First-principles data

| crystal | symmetry | method | volume per atom [Å3/atom] |
|---|---|---|---|
| GaSe2 | P-1 | r2SCAN | 27.3 |